tin monotelluride (SnTe) (Pnma) | rVV10 | density of states within about 0.4 eV of the Fermi level 0.072 states/eV per atom
T′-lanthanum copper oxide, silicon incorporated on the copper sublattice, 1 in 5 | DFT-PBEsol | density of states within about 0.4 eV of the Fermi level 0.193 states/eV per atom
Ti₆Ru₅Ir (Immm), scandium incorporated on the titanium sublattice (next to 2 Ir and 6 Ru), 1 in 12 | r2SCAN+rVV10 | density of states within about 0.4 eV of the Fermi level 0.312 states/eV per atom
Nb₄AlC₃ MAX phase, cobalt incorporated on the aluminum sublattice, 16.7% Co | r2SCAN+rVV10 | density of states within about 0.4 eV of the Fermi level 0.290 states/eV per atom | spin polarisation near the Fermi level -16.21 % | net spin moment of the cell 2.068 μB | largest spin moment on one atom 2.070 μB